DFT results

2H-ScCuO2 (P63/mmc), W substituting for Sc, 1 in 8 | r²SCAN | cell spin magnetic moment 3.001 μB | largest single-site spin moment (m_max) 2.159 μB
β-In₂S₃, As_{S} (site 1 of 3), 1 in every 24 substituted | PBEsol (remark: doubtful) | cell spin magnetic moment 0.333 μB | largest single-site spin moment (m_max) 0.107 μB
huanzalaite (MgWO₄), Sc_{W}, 1 in every 4 substituted | r²SCAN | cell spin magnetic moment 3.001 μB | largest single-site spin moment (m_max) 0.687 μB
LiF2H (R-3m), S substituting for F, 1 in 16 | mBJ | cell spin magnetic moment 1 μB | largest single-site spin moment (m_max) 0.769 μB